Q: What does HSE06+D3(BJ)-ATM give for an ultrathin sheet of GaTeCl [Pnnm] (1L)?
A: The theoretical band gap E_g is 3.3 eV.

Task: estimate the GGA-PBE result for a V_N⁰ center (next to 3 Ge and 1 Mg) in magnesium germanium nitride (MgGeN2) [R3m] (28-atom supercell, elemental reference states) (remark: doubtful: it includes the strain energy of another functional's geometry).
Answer: defect formation enthalpy ΔH_f 2.4 eV

Task: estimate the PBEsol+D3 result for the rock-salt magnesium selenide(110) surface (d_slab = 3.9 Å).
Answer: specific surface energy 0.8 J/m²

Task: estimate the GGA-PBE result for the delta-tungsten mononitride(11-20) surface (d_slab = 5.7 Å) (remark: doubtful).
Answer: density of electronic states g(E) within roughly 0.2 eV on either side of the Fermi level 0.340 states/eV per atom

Q: What does GGA-PBE give for a V_In⁰ center (site 1 of 3) in In3Sc2YN6 [P3m1] (36-site supercell) (remark: doubtful: the moment doesn't fit the electron count, so bands are partly filled on this k-mesh)?
A: The total magnetization of the cell is 1.111 μB and the largest single-site spin moment (m_max) is 0.298 μB.

Q: What does PET-OMAD-S (machine-learned potential) give for the rutile zinc fluoride(110) surface [P42/mnm] (d_slab = 10.2 Å)?
A: The specific surface energy is 0.5 J/m².

Q: What does GGA-PBEsol give for NiAgCaP2 [I-4m2]?
A: The cell volume per atom is 16 A^3/atom.

Task: estimate the LDA result for orthorhombic CoMnSi [Pnma].
Answer: density of electronic states g(E) within roughly 0.4 eV on either side of the Fermi level 0.816 states/eV per atom, degree of spin polarisation around E_F -14.09 % and largest single-site spin moment (m_max) 2.649 μB
When CoMnSi (Pnma) is measured, the ordered moment is 3 μB (TiNiSi type, for Mn, approximate).

Task: estimate the SevenNet-0+D3(BJ) (machine-learned potential) result for Li4Si3GeO10 [P1].
Answer: cell volume per atom 12 A^3/atom

Task: estimate the GGA-PBEsol result for SiGeAs2O [P21].
Answer: hole effective mass (harmonic mean over directions) 0.499 m₀ and mixing energy relative to Si2As2O and Ge2As2O in the Cmc21 structure -7.310 meV atom⁻¹

Q: What does PBE+D3(BJ) give for PtTiSe2Te2 [P3m1]?
A: The density of electronic states g(E) within roughly 0.2 eV on either side of the Fermi level is 0.377 states/eV per atom.

Q: What does PBE+D3 give for the thortveitite-type magnesium pyroarsenate(110) surface (d_slab = 10.4 Å) (remark: doubtful: it includes the strain energy of another functional's geometry)?
A: The specific surface energy is 0.7 J/m².